{"compound": "adsorption system SiOC(CH₃)(CHC(CH₃)(O)) on molybdenum (111)", "method": "r2SCAN+rVV10//rev-vdW-DF2", "remark": "the same calculation in rev-vdW-DF2 missed its lab check", "formation energy (against CH4(g), H2O(g), SiH4(g) and H2(g)) [eV]": 1.45}